DFT-PBEsol predicts that Ti3Ta2Ru5 (P2/m) has a ΔE_f of -0.6 eV per atom.
DFT-PBE gives ScGaO3 (R3c) a ΔE_f of -2.6 eV per atom.
DFT (LDA) predicts that ordered MoTe0.5S1.5 (Cm) (remark: doubtful: it includes the strain energy of another functional's geometry) has a ΔE_f of -0.9 eV per atom.
r2SCAN+D3(BJ) gives Y5In3O12 (P1) a ΔE_f of -3.1 eV per atom.
MACE-MPA-0 (machine-learned potential) predicts that FeNiB2 (Pmc21) has a ΔE_f of -0.3 eV per atom.
SevenNet-0 (machine-learned potential) predicts that Li2SeO4 (Cmcm) has a ΔE_f of -1.4 eV per atom. When Li2SeO4 (R-3) is measured, the formation enthalpy is -1127.7 kJ/mol (single crystal, 298.15 K, solution calorimetry).
PBE+D3(BJ) predicts that a sheet of MoSSe (P-3m1) (1 layer) has a ΔE_f of -0.7 eV per atom.
DFT-PBE predicts that Nb6HgSn (Pm-3) has a ΔE_f of 0.0 eV per atom.